According to r²SCAN+U, Ba₄Mn₃O₁₀ (Cmce) has a magnetization M of 0.00 μ_B/atom.
At the AMSET (on r²SCAN's bands) level, LaSb₃Te₆ (P2₁/m) shows an electron mobility (μe) of the cell's absorber of 61.1 cm²/Vs and a hole mobility in the cell of 18.4 cm²/Vs.
According to r²SCAN, wadsleyite (magnesium orthosilicate) (Imma) has a formation energy per atom of -3.04 eV/atom. As measured, Mg2SiO4 (Imma) has a formation enthalpy of -2142 kJ/mol (β, 298 K).
At the r²SCAN level, a Mn₃Sn(110) slab (Fm3̄m) shows a surface formation energy of 0.99 J/m2.
At the r²SCAN+U+rVV10 level, I₃Mn₃O₉Sb₅ (P1̄) shows an atomic volume of 20.2 Å³/atom.
According to r²SCAN+rVV10, an AgCdNaS₂(201̄) slab (P2/m) has a surface formation energy of 0.46 J/m2.
According to r²SCAN, Ag2ZrTeO6 (R-3) has a formation energy per atom of -1.60 eV/atom.
According to r²SCAN, BLiSi (F4̄3m) has a density ρ of 2.28 g/cc and a cohesive energy of the solid of 3.91 eV/atom.
According to r²SCAN, Ti2N (P-31m) has a shear modulus of 104 GPa and a modulus of elasticity of 267 GPa.
At the r²SCAN+rVV10 level, Br₈Ca₃Cs₂ (C2/m) shows a magnetization M of 0.00 μ_B/atom.
According to r²SCAN, quasi-harmonic to first order, Co₄Fe (I4/m) has an αV/3 at 300 K (r2SCAN) of 8.5 ppm/°C, an average linear thermal expansion coefficient from 300 to 1000 K calculated with r2SCAN of 9.2 ppm/°C, a Grüneisen γ (300 K, r²SCAN) of 1.47 and a constant-volume thermal pressure coefficient at 300 K from the r2SCAN functional of 5.06 MPa/K.
According to r²SCAN, ZrW3N4 (Pm-3m) has a formation energy per atom of -0.28 eV/atom.
At the PBEsol level, CoMn (P4/mmm) shows a shear modulus of 166 GPa and a modulus of elasticity of 402 GPa.
According to r²SCAN, Co₄FeNi₇ (P1̄) has a density ρ of 9.09 g/cc, a decomposition energy (negative if stable) of 31 meV per atom, a cohesive energy of the solid of 4.71 eV/atom and a N(EF) of 0.79 per eV per atom.
According to r²SCAN, zinc-blende cadmium sulfide (F4̄3m) has a density ρ of 4.72 g/cc and a decomposition energy (negative if stable) of -413 meV per atom. In the lab, CdS (F-43m) shows a density of 4.82 g/cm³ (cubic).
At the r²SCAN+DMFT at 600 K with a fixed double counting, paramagnetic level, GaNiSr₂ (R3m) shows a DMFT gap in the paramagnetic phase of 0.0 eV, a correlation-induced mass enhancement calculated with DMFT of 1.08, a Sommerfeld constant per formula unit calculated within DMFT of 10.1 mJ/(mol K²), a largest single-axis instantaneous local moment from dynamical mean-field theory of 0.93 μ_B and a largest long-lived local moment along one axis in paramagnetic DMFT of 0.06 μ_B.
At the the RPA on the volume (on r²SCAN's orbitals) level, CuGeHf (I4/mmm) shows a volume in the random-phase approximation of 15.77 Å³/atom.
According to r²SCAN, a Co₂MgNi₂Y(121) slab (Imm2) has a surface formation energy of 1.74 J/m2.
According to PBEsol+DMFT at 600 K with J = 0.6 eV and a fixed double counting, Fe6Si2B (P-62m) (j: 0.6, double counting: fixed, bands: pbesol, kelvin: 600) has a magnetic-ion contribution to the states at the poorer edge of the DMFT gap (0 if there is no gap or a wide band sets it) of 0.00 %.
At the r²SCAN level, AlLu₃O₆ (R3̄) shows a formation energy per atom of -3.71 eV/atom.
According to HSE06 fit to orders, MgMo₂O₄ (Fd3̄m) (transition: Néel) has a MFA antiferromagnetic ordering temperature T_N by total-energy mapping with the HSE06 hybrid functional of 692 K and a HSE06 Weiss constant from a fit to ordered spin states of -2053 K.
According to r²SCAN+rVV10, AsS₃Sb (Pnma) has an atomic volume of 23.3 Å³/atom.
According to r²SCAN+rVV10, Bi₂In₂Sr (P6₃/mmc) (nonmagnetic calculation) has a shear modulus of 20 GPa and a modulus of elasticity of 50.9 GPa.
At the G0W0@r²SCAN level, Cl₄In₂Mg (Pbam) shows a smallest direct quasiparticle gap from G0W0 on top of r2SCAN of 3.38 eV and a minimum direct gap minus fundamental gap from G0W0 on top of r2SCAN of 0.00 eV.